Relaxed structures from a DFT study of Mg on Ga's site at the Ga core of the 90° Shockley partial in GaSb (F-43m)

They can include metastable forms and reference structures, such as a clean host or a free molecule. Learned potentials proposed many of the starting structures, and made any amorphous part.

The defect in the dipole's cell (Ga287MgSb288, net moment 1 μB), relaxed in r2SCAN:
576
Lattice="21.2393 -21.3152 0.0118 23.7565 21.3152 -0.032 0 0 17.3492" pbc="T T T"
Sb 22.129 -18.211 0.033
Ga 24.6 -17.306 0.034
Sb 16.972 -14.651 0.024
Sb 24.487 -14.652 0.019
Ga 19.48 -13.759 0.025
Ga 26.947 -13.714 0.011
Sb 11.883 -11.113 0.03
Sb 19.444 -11.097 0.013
Sb 26.912 -11.077 -0.001
Ga 14.406 -10.207 0.004
Ga 21.95 -10.209 0.008
Sb 21.981 -7.549 0.001
Ga 24.487 -6.653 -0.005
Ga 31.897 -6.719 0.003
Ga 9.342 -6.609 0.027
Ga 16.984 -6.65 -0.001
Sb 31.927 -4.084 -0.008
Sb 39.193 -4.068 -0.002
Sb 9.288 -3.927 0.035
Ga 4.168 -3.107 0.035
Sb 41.351 -0.468 -0.002
Ga 38.834 0.391 0
Sb 38.346 3.042 0.018
Sb 8.266 3.157 0.006
Ga 25.365 4.01 -0.015
Ga 40.837 4.003 0.01
Sb 33.095 6.592 0.019
Sb 18.033 6.659 -0.015
Sb 25.495 6.668 -0.01
Ga 28.022 7.549 -0.003
Ga 35.63 7.504 0.006
Ga 20.522 7.552 -0.016
Sb 20.564 10.204 -0.007
Sb 28.071 10.216 -0.002
Ga 15.614 11.064 0.012
Ga 23.054 11.103 -0.011
Ga 30.593 11.103 0.015
Sb 23.027 13.761 -0.009
Sb 30.584 13.781 0.005
Ga 18.049 14.607 -0.011
Ga 25.522 14.653 -0.006
Sb 25.427 17.312 -0.007
Ga 20.398 18.189 -0.004
Ga 34.41 -3.271 0.136
Sb 3.818 -0.449 0.135
Ga 1.262 0.45 0.059
Ga 8.762 0.524 0.135
Ga 33.074 3.897 0.056
Sb 15.583 13.697 0.052
Sb 34.877 -0.71 0.544
Ga 11.885 0.734 1.974
Sb 30.626 -11.072 2.142
Ga 13.175 -6.596 2.12
Sb 13.25 -3.912 2.058
Sb 37.509 -0.566 2.071
Sb 31.075 -0.497 2.107
Sb 16.133 -0.415 2.097
Sb 23.705 -0.445 2.134
Ga 18.689 0.429 2.122
Ga 26.26 0.459 2.084
Sb 19.089 3.08 2.134
Sb 26.623 3.105 2.139
Sb 11.792 3.337 2.112
Ga 21.599 3.989 2.143
Ga 29.2 3.96 2.149
Ga 14.322 4.124 2.115
Ga 9.41 7.621 2.106
Sb 18.39 -18.204 2.198
Ga 20.876 -17.301 2.2
Sb 20.754 -14.648 2.188
Sb 28.189 -14.601 2.166
Ga 15.655 -13.81 2.193
Ga 23.242 -13.757 2.184
Sb 15.652 -11.121 2.181
Sb 23.2 -11.102 2.173
Ga 33.129 -10.265 2.152
Ga 10.622 -10.186 2.201
Ga 18.175 -10.219 2.184
Ga 25.686 -10.199 2.172
Sb 33.117 -7.645 2.152
Sb 10.636 -7.488 2.196
Sb 18.213 -7.547 2.181
Sb 25.711 -7.549 2.162
Ga 20.738 -6.662 2.171
Ga 28.202 -6.666 2.153
Sb 5.485 -3.962 2.209
Sb 20.856 -3.999 2.168
Sb 28.296 -4.013 2.15
Ga 30.791 -3.153 2.166
Ga 38.001 -3.159 2.172
Ga 15.854 -3.054 2.155
Ga 23.383 -3.095 2.154
Ga 8.001 -3.021 2.236
Ga 42.535 0.46 2.165
Sb 4.607 3.104 2.191
Ga 36.95 3.833 2.186
Ga 7.029 4.081 2.164
Sb 36.886 6.548 2.169
Sb 21.742 6.649 2.15
Sb 29.29 6.636 2.156
Sb 14.328 6.746 2.163
Ga 31.839 7.49 2.201
Ga 16.831 7.554 2.157
Ga 24.246 7.557 2.155
Sb 16.847 10.19 2.175
Sb 24.301 10.219 2.16
Sb 31.866 10.187 2.181
Ga 19.324 11.091 2.16
Ga 26.81 11.114 2.163
Sb 19.289 13.739 2.162
Sb 26.799 13.78 2.165
Ga 21.767 14.636 2.16
Ga 29.31 14.683 2.174
Sb 21.662 17.287 2.155
Ga 24.131 18.19 2.157
Sb 23.803 20.849 2.174
Ga 35.589 -6.779 2.254
Sb 35.572 -4.154 2.32
Ga 5.148 0.47 2.268
Sb 34.296 2.985 2.267
Sb 7.782 -0.343 2.447
Ga 33.545 0.413 2.516
Sb 12.644 -0.474 4.17
Ga 29.865 0.44 4.237
Ga 38.794 0.44 4.208
Sb 19.451 -11.107 4.344
Sb 26.907 -11.11 4.337
Ga 14.395 -10.185 4.343
Ga 21.955 -10.217 4.341
Ga 29.385 -10.233 4.318
Sb 21.989 -7.559 4.331
Sb 29.382 -7.605 4.32
Sb 14.416 -7.493 4.323
Ga 31.883 -6.832 4.319
Ga 24.489 -6.655 4.328
Sb 31.89 -4.219 4.31
Sb 24.603 -4 4.317
Sb 39.222 -4.047 4.341
Ga 12.029 -3.091 4.267
Ga 19.608 -3.088 4.329
Ga 27.107 -3.104 4.314
Sb 27.373 -0.452 4.29
Sb 41.341 -0.465 4.321
Sb 19.879 -0.433 4.334
Ga 1.282 0.455 4.342
Ga 22.455 0.452 4.307
Sb 15.418 3.11 4.29
Sb 22.833 3.099 4.306
Sb 30.43 3.056 4.343
Sb 38.341 3.078 4.345
Ga 17.917 3.987 4.311
Ga 25.369 4 4.304
Ga 40.847 4 4.328
Ga 10.609 4.21 4.341
Sb 18.025 6.641 4.326
Sb 25.5 6.665 4.316
Sb 10.635 6.815 4.287
Ga 20.516 7.537 4.319
Ga 35.629 7.49 4.342
Ga 13.128 7.624 4.332
Ga 28.028 7.552 4.318
Sb 13.123 10.243 4.331
Sb 20.557 10.189 4.323
Sb 28.081 10.225 4.326
Ga 23.046 11.094 4.328
Ga 30.606 11.125 4.34
Sb 23.017 13.75 4.329
Sb 30.614 13.813 4.339
Ga 18.06 14.623 4.337
Ga 25.509 14.641 4.33
Sb 25.402 17.298 4.328
Ga 20.43 18.197 4.327
Sb 22.134 -18.21 4.366
Ga 24.604 -17.305 4.372
Sb 16.979 -14.657 4.355
Sb 24.483 -14.656 4.354
Ga 19.486 -13.766 4.354
Ga 26.954 -13.753 4.352
Sb 11.881 -11.124 4.364
Ga 16.96 -6.63 4.35
Ga 9.38 -6.541 4.374
Sb 17.048 -3.96 4.353
Sb 9.382 -3.832 4.388
Ga 4.133 -3.117 4.363
Sb 3.804 -0.454 4.365
Ga 15.175 0.445 4.364
Sb 8.184 3.243 4.372
Ga 33.064 3.874 4.442
Sb 33.092 6.575 4.398
Ga 15.624 11.054 4.351
Sb 15.608 13.68 4.383
Ga 34.309 -3.285 4.491
Ga 8.805 0.689 4.767
Sb 33.848 -0.69 4.984
Ga 11.032 0.683 5.873
Sb 31.19 -0.651 6.24
Sb 37.733 -0.485 6.428
Sb 11.815 3.177 6.416
Sb 18.375 -18.211 6.535
Ga 20.866 -17.314 6.536
Sb 20.748 -14.659 6.526
Sb 28.18 -14.598 6.539
Ga 15.707 -13.759 6.523
Ga 23.237 -13.767 6.524
Sb 15.678 -11.089 6.507
Sb 23.194 -11.111 6.512
Sb 30.625 -11.063 6.495
Ga 10.621 -10.191 6.532
Ga 18.199 -10.213 6.511
Ga 25.679 -10.21 6.503
Ga 33.12 -10.231 6.512
Sb 18.235 -7.551 6.497
Sb 25.701 -7.562 6.497
Sb 33.116 -7.607 6.515
Sb 10.632 -7.495 6.539
Ga 20.753 -6.66 6.495
Ga 28.193 -6.692 6.489
Ga 13.169 -6.59 6.513
Sb 28.263 -4.051 6.486
Sb 5.427 -4.014 6.529
Sb 20.873 -4.001 6.479
Sb 13.218 -3.898 6.515
Ga 30.755 -3.245 6.455
Ga 7.915 -3.062 6.541
Ga 23.396 -3.097 6.483
Ga 37.983 -3.15 6.5
Ga 15.811 -3.026 6.538
Sb 23.702 -0.446 6.463
Ga 18.661 0.447 6.547
Ga 26.218 0.478 6.461
Ga 42.579 0.458 6.472
Sb 4.583 3.113 6.54
Sb 19.11 3.089 6.486
Sb 26.599 3.119 6.482
Ga 14.301 4.039 6.474
Ga 21.623 3.989 6.478
Ga 29.159 3.998 6.478
Ga 37.051 3.981 6.53
Sb 21.747 6.65 6.488
Sb 36.952 6.648 6.512
Sb 14.328 6.68 6.479
Sb 29.272 6.662 6.496
Ga 16.819 7.54 6.497
Ga 24.253 7.545 6.487
Ga 31.815 7.528 6.532
Ga 9.406 7.625 6.476
Sb 16.845 10.18 6.516
Sb 24.297 10.205 6.494
Sb 31.856 10.21 6.516
Ga 19.329 11.073 6.493
Ga 26.804 11.089 6.497
Sb 19.303 13.718 6.491
Sb 26.775 13.752 6.499
Ga 21.773 14.643 6.501
Ga 29.28 14.641 6.503
Sb 21.675 17.297 6.499
Ga 24.147 18.202 6.504
Sb 23.875 20.868 6.508
Ga 35.606 -6.783 6.559
Sb 35.582 -4.155 6.612
Ga 4.857 0.453 6.595
Sb 34.528 3.049 6.614
Ga 7.016 4.083 6.563
Sb 7.332 -0.443 6.651
Sb 16.055 -0.36 6.71
Ga 35.285 0.478 6.877
Sb 11.035 -0.428 8.31
Ga 30.112 0.447 8.504
Sb 17.107 -4.003 8.648
Ga 27.118 -3.089 8.647
Ga 11.713 -3.028 8.58
Sb 20.01 -0.465 8.633
Sb 27.522 -0.448 8.563
Ga 38.924 0.424 8.579
Ga 22.519 0.459 8.629
Sb 30.464 3.088 8.619
Ga 10.675 4.115 8.597
Sb 10.642 6.739 8.621
Ga 13.129 7.577 8.645
Sb 13.127 10.201 8.648
Sb 22.122 -18.211 8.714
Ga 24.587 -17.304 8.714
Sb 16.978 -14.65 8.698
Sb 24.485 -14.648 8.697
Ga 19.488 -13.766 8.696
Ga 26.945 -13.706 8.692
Sb 11.881 -11.11 8.705
Sb 19.451 -11.107 8.682
Sb 26.918 -11.065 8.678
Ga 14.406 -10.214 8.68
Ga 21.955 -10.211 8.679
Ga 29.403 -10.176 8.659
Sb 21.988 -7.551 8.668
Sb 14.45 -7.536 8.655
Sb 29.426 -7.537 8.663
Ga 16.987 -6.665 8.666
Ga 24.492 -6.651 8.665
Ga 31.922 -6.681 8.673
Ga 9.302 -6.639 8.706
Sb 39.219 -4.09 8.65
Sb 9.214 -3.972 8.715
Sb 24.61 -3.991 8.654
Sb 31.972 -4.034 8.667
Ga 4.153 -3.112 8.717
Ga 19.655 -3.114 8.654
Sb 41.422 -0.463 8.657
Sb 8.266 3.114 8.684
Sb 22.844 3.106 8.652
Sb 38.356 3.053 8.69
Sb 15.515 3.244 8.668
Ga 33.074 3.898 8.721
Ga 25.371 4.01 8.654
Ga 40.853 4.006 8.682
Ga 17.996 4.062 8.658
Sb 33.094 6.593 8.689
Sb 18.064 6.694 8.665
Sb 25.493 6.667 8.663
Ga 28.018 7.541 8.67
Ga 35.626 7.51 8.675
Ga 20.549 7.572 8.66
Sb 20.573 10.219 8.668
Sb 28.06 10.205 8.673
Ga 15.614 11.06 8.685
Ga 23.063 11.108 8.666
Ga 30.579 11.085 8.688
Sb 15.591 13.694 8.722
Sb 23.028 13.762 8.67
Sb 30.555 13.756 8.68
Ga 18.063 14.587 8.655
Ga 25.52 14.65 8.673
Sb 25.417 17.306 8.675
Ga 20.42 18.186 8.667
Ga 34.479 -3.253 8.827
Sb 3.799 -0.455 8.821
Ga 8.57 0.434 8.805
Ga 1.268 0.451 8.757
Ga 14.928 0.685 8.966
Sb 35.006 -0.674 9.313
Ga 12.666 0.682 10.037
Sb 37.622 -0.651 10.613
Sb 13.239 -3.869 10.694
Ga 26.278 0.463 10.747
Sb 11.884 3.173 10.717
Sb 28.186 -14.614 10.839
Sb 23.2 -11.099 10.849
Sb 30.622 -11.073 10.815
Ga 33.122 -10.26 10.818
Ga 18.181 -10.235 10.85
Ga 25.685 -10.192 10.847
Sb 18.225 -7.568 10.84
Sb 33.114 -7.64 10.823
Sb 25.712 -7.541 10.836
Ga 20.745 -6.669 10.838
Ga 28.204 -6.653 10.828
Ga 13.179 -6.562 10.781
Sb 20.874 -4.006 10.831
Sb 28.298 -4 10.821
Ga 38.012 -3.264 10.839
Ga 15.871 -3.059 10.794
Ga 23.395 -3.095 10.82
Ga 30.796 -3.143 10.838
Sb 31.08 -0.486 10.761
Sb 16.43 -0.441 10.807
Sb 23.732 -0.445 10.792
Ga 18.915 0.449 10.83
Sb 19.147 3.105 10.826
Sb 26.626 3.109 10.813
Ga 36.933 3.845 10.846
Ga 21.642 4.006 10.827
Ga 29.202 3.96 10.823
Ga 7.023 4.062 10.812
Ga 14.297 4.163 10.807
Sb 29.291 6.637 10.83
Sb 36.883 6.556 10.838
Sb 21.759 6.662 10.83
Sb 14.356 6.771 10.831
Ga 9.404 7.619 10.774
Ga 16.851 7.574 10.836
Ga 24.26 7.562 10.833
Sb 16.859 10.204 10.849
Sb 24.304 10.221 10.838
Ga 19.335 11.1 10.839
Ga 26.81 11.111 10.841
Sb 19.295 13.745 10.843
Sb 26.791 13.773 10.845
Ga 21.772 14.641 10.841
Sb 21.663 17.292 10.839
Ga 24.134 18.194 10.844
Sb 18.392 -18.202 10.877
Ga 20.879 -17.3 10.882
Sb 20.753 -14.648 10.867
Ga 15.656 -13.812 10.866
Ga 23.241 -13.755 10.862
Sb 15.654 -11.124 10.855
Ga 10.624 -10.176 10.876
Sb 10.641 -7.477 10.864
Ga 35.594 -6.808 10.93
Sb 5.463 -3.979 10.89
Ga 7.968 -3.038 10.929
Ga 42.536 0.464 10.857
Sb 34.28 3.003 10.945
Sb 4.595 3.1 10.868
Ga 31.838 7.497 10.872
Sb 31.868 10.193 10.854
Ga 29.3 14.67 10.854
Sb 23.811 20.854 10.88
Sb 35.567 -4.182 11.017
Ga 5.089 0.46 10.972
Sb 7.668 -0.374 11.136
Ga 33.544 0.43 11.21
Sb 12.725 -0.383 12.547
Ga 12.092 -2.976 12.917
Ga 29.874 0.435 12.913
Ga 38.651 0.437 12.925
Sb 15.44 3.098 12.94
Ga 10.663 4.15 12.893
Sb 10.651 6.771 12.921
Ga 24.605 -17.305 13.047
Sb 16.969 -14.663 13.032
Sb 24.482 -14.656 13.032
Ga 19.479 -13.77 13.031
Ga 26.953 -13.756 13.018
Sb 11.883 -11.12 13.036
Sb 19.446 -11.109 13.022
Sb 26.904 -11.111 13.01
Ga 14.395 -10.177 13.012
Ga 21.951 -10.218 13.016
Ga 29.382 -10.233 12.99
Sb 21.986 -7.559 13.007
Sb 29.377 -7.604 12.994
Sb 14.42 -7.483 12.982
Ga 31.879 -6.836 12.994
Ga 16.973 -6.653 12.999
Ga 24.485 -6.652 13.002
Ga 9.398 -6.516 13.042
Sb 31.877 -4.223 12.983
Sb 39.212 -4.059 13.045
Sb 17.081 -3.994 12.982
Sb 24.601 -3.996 12.992
Sb 9.433 -3.802 13.044
Ga 19.638 -3.101 12.995
Ga 27.103 -3.097 12.986
Sb 20.019 -0.455 13.034
Sb 41.236 -0.466 12.955
Sb 27.373 -0.445 12.965
Ga 15.233 0.41 12.963
Ga 22.552 0.454 12.996
Sb 22.856 3.107 12.995
Sb 30.427 3.057 13.02
Sb 38.317 3.085 13.006
Sb 8.211 3.234 13.015
Ga 17.922 3.99 12.988
Ga 25.385 4.006 12.988
Ga 40.84 3.992 13.002
Sb 18.037 6.644 13
Sb 25.51 6.67 12.996
Ga 20.524 7.542 12.998
Ga 35.627 7.494 13.017
Ga 13.123 7.64 12.981
Ga 28.037 7.557 12.996
Sb 20.562 10.195 13.003
Sb 28.089 10.231 13.003
Sb 13.116 10.253 12.996
Ga 15.624 11.046 13.025
Ga 23.05 11.098 13.007
Ga 30.614 11.134 13.015
Sb 23.019 13.755 13.011
Sb 30.629 13.825 13.012
Ga 18.056 14.611 13.02
Ga 25.511 14.644 13.011
Sb 25.404 17.301 13.014
Ga 20.412 18.199 13.003
Sb 22.135 -18.21 13.051
Ga 4.137 -3.117 13.051
Sb 3.814 -0.454 13.101
Ga 1.282 0.454 13.063
Ga 33.051 3.894 13.122
Sb 33.086 6.589 13.071
Sb 15.606 13.668 13.065
Ga 34.295 -3.286 13.176
Ga 8.79 0.668 13.382
Sb 33.792 -0.693 13.645
Ga 11.12 0.779 14.278
Sb 31.164 -0.671 14.932
Sb 11.839 3.23 15.046
Ga 30.734 -3.268 15.133
Ga 42.479 0.448 15.148
Ga 14.331 4.084 15.11
Sb 14.329 6.714 15.125
Ga 9.423 7.603 15.112
Sb 18.362 -18.211 15.211
Ga 20.859 -17.315 15.213
Sb 20.739 -14.658 15.205
Sb 28.19 -14.595 15.203
Ga 15.702 -13.755 15.199
Ga 23.231 -13.768 15.2
Sb 15.675 -11.084 15.179
Sb 23.187 -11.112 15.189
Sb 30.629 -11.082 15.155
Ga 10.628 -10.182 15.207
Ga 18.195 -10.205 15.188
Ga 25.674 -10.214 15.176
Ga 33.119 -10.238 15.184
Sb 25.692 -7.566 15.172
Sb 33.106 -7.617 15.19
Sb 10.649 -7.482 15.205
Sb 18.228 -7.543 15.174
Ga 35.596 -6.793 15.235
Ga 20.75 -6.661 15.174
Ga 28.183 -6.699 15.165
Ga 13.183 -6.566 15.171
Sb 28.242 -4.057 15.161
Sb 5.462 -3.998 15.205
Sb 20.873 -4.003 15.165
Sb 13.258 -3.874 15.157
Ga 7.972 -3.072 15.205
Ga 15.87 -3.061 15.155
Ga 23.397 -3.097 15.165
Ga 37.949 -3.149 15.194
Sb 37.643 -0.49 15.16
Sb 16.183 -0.432 15.226
Sb 23.724 -0.448 15.177
Ga 18.73 0.433 15.183
Ga 26.238 0.477 15.158
Sb 4.607 3.115 15.21
Sb 19.101 3.085 15.166
Sb 26.606 3.12 15.168
Ga 21.613 3.989 15.161
Ga 29.162 4 15.161
Ga 37.038 3.975 15.213
Ga 7.038 4.089 15.195
Sb 21.749 6.65 15.166
Sb 36.949 6.644 15.185
Sb 29.277 6.665 15.175
Ga 16.824 7.549 15.166
Ga 24.255 7.548 15.165
Ga 31.817 7.535 15.213
Sb 16.848 10.185 15.193
Sb 24.303 10.209 15.171
Sb 31.863 10.218 15.192
Ga 19.329 11.08 15.172
Ga 26.811 11.098 15.173
Sb 19.298 13.725 15.179
Sb 26.791 13.761 15.175
Ga 21.766 14.65 15.176
Ga 29.3 14.654 15.177
Sb 21.662 17.306 15.178
Ga 24.136 18.205 15.18
Sb 23.805 20.866 15.181
Sb 35.556 -4.17 15.293
Ga 4.952 0.465 15.304
Sb 34.508 3.065 15.283
Sb 7.475 -0.438 15.375
Ga 35.171 0.481 15.548
Sb 11.529 -0.338 16.932
Ga 30.117 0.445 17.201
Ga 10.665 4.151 17.221
Ga 29.399 -10.205 17.324
Sb 29.408 -7.568 17.334
Sb 14.448 -7.527 17.324
Sb 17.092 -3.99 17.336
Sb 24.603 -3.993 17.338
Ga 19.641 -3.111 17.336
Ga 27.114 -3.093 17.331
Ga 11.823 -3.015 17.282
Sb 19.963 -0.462 17.337
Sb 27.529 -0.453 17.26
Mg 14.568 0.508 17.275
Ga 22.486 0.455 17.327
Sb 22.834 3.102 17.331
Sb 30.465 3.087 17.3
Sb 15.417 3.161 17.301
Ga 17.9 4.016 17.323
Sb 10.651 6.767 17.286
Ga 13.144 7.581 17.31
Sb 13.128 10.204 17.324
